Computed values

ordered AlAs0.5Sb0.5 [P3m1] by GW (G0W0 from PBE) => calculated direct band gap 0.995 eV
Sc2AlN3 [P-3m1], +0.8% [0001] uniaxial strain by DFT (PBE) => average volume per atom 10.5 Å^3/atom